DFT results

| Crystal | Symmetry | System | Functional | Quadrupolar splitting for Ir [mm/s] | Principal EFG component V_zz at the Ir site [×10²¹ V/m²] | EFG asymmetry parameter η at the Ir site |
|---|---|---|---|---|---|---|
| Mg3IrGa | Pmmn | 193Ir Mössbauer spectrum | r2SCAN | 1.62 | 10.1 | 0.49 |